compound, space group, case, theory, result
GaPPt5(101) surface, "P4/mmm, tetragonal", "terminated by a half layer of Pt, with Pt and Pt beneath", r2SCAN meta-GGA, vertical relaxation of surface platinum (negative towards the centre of the slab) -0.20 angstrom
BeO3Zn2(110) surface, "Imm2, orthorhombic", "terminated by a half layer of O, with Zn beneath", r2SCAN meta-GGA, vertical relaxation of surface oxygen (negative towards the centre of the slab) -0.09 angstrom
A15 Nb3Si(100) surface, -, "terminated by a half layer of Nb, with Nb2Si beneath", r2SCAN meta-GGA, vertical relaxation of surface niobium (negative towards the centre of the slab) -0.08 angstrom
C15H12CoN6O3(100) surface, "P-1, triclinic", "terminated by N (out of CNH2), with N, C (out of C3NH), C, C, 2 C, H, C2NH (out of C3NH), C, C, NH, CH2 (out of CNH2) and H beneath", r²SCAN+rVV10, vertical relaxation of surface nitrogen (negative towards the centre of the slab) -2.23 angstrom
As2Mn3(101) surface, "C2/m, monoclinic", "terminated by a half layer of Mn, with a half layer of Mn, As, As, 2 Mn, a half layer of Mn, a half layer of Mn and As beneath", r2SCAN meta-GGA, vertical relaxation of surface manganese (negative towards the centre of the slab) -0.26 angstrom
TbNi4Au, F-43m, "(110) surface, ending in half a plane of Ni over TbNi2Au", r2SCAN meta-GGA, vertical relaxation of surface nickel (negative towards the centre of the slab) -0.21 angstrom
MnPd5S(100) surface, "P4/mmm, tetragonal", "terminated by a half layer of MnPd2, with Pd3S beneath", r2SCAN meta-GGA, vertical relaxation of surface manganese (negative towards the centre of the slab) -0.17 angstrom; vertical relaxation of surface palladium (negative towards the centre of the slab) -0.09 angstrom
RuSc3Si3(100) surface, "Pnma, orthorhombic", "Sc-terminated, with RuSi beneath", r2SCAN meta-GGA, vertical relaxation of surface scandium (negative towards the centre of the slab) 0.09 angstrom
FePt2Ti(101) surface, "I4/mmm, tetragonal", "terminated by a half layer of Ti, with Pt beneath", r2SCAN meta-GGA, vertical relaxation of surface titanium (negative towards the centre of the slab) -0.26 angstrom
YScS3, Pnma, "(001) surface, ending in 2 S over S", r2SCAN meta-GGA, vertical relaxation of surface sulfur (negative towards the centre of the slab) -0.02 angstrom
C3CoN3Sr3(10-10) surface, "P63/m, hexagonal", "N-terminated, with Sr beneath", r2SCAN meta-GGA, vertical relaxation of surface nitrogen (negative towards the centre of the slab) -0.01 angstrom
beta-CN2Sr(11-20) surface, -, "CN2Sr-terminated, with CN2Sr beneath", r2SCAN meta-GGA, vertical relaxation of surface strontium (negative towards the centre of the slab) -0.17 angstrom; vertical relaxation of surface carbon (negative towards the centre of the slab) -0.12 angstrom; vertical relaxation of surface nitrogen (negative towards the centre of the slab) -0.13 angstrom
P5Pd5Sr4(010) surface, "Cmcm, orthorhombic", "Pd-terminated, with P beneath", r2SCAN meta-GGA, vertical relaxation of surface palladium (negative towards the centre of the slab) -0.29 angstrom
As2Se6Sn3(10-11) surface, "P-3, trigonal", "Se-terminated, with SnAs beneath", r²SCAN+rVV10, vertical relaxation of surface selenium (negative towards the centre of the slab) -0.14 angstrom
Ba3ZnO4, R-3c, "(10-14) surface, ending in Ba over O", r2SCAN meta-GGA, vertical relaxation of surface barium (negative towards the centre of the slab) -0.27 angstrom
Ga2Te5, I4/m, "(101) surface, ending in Te over Ga", r²SCAN+rVV10, vertical relaxation of surface tellurium (negative towards the centre of the slab) 0.27 angstrom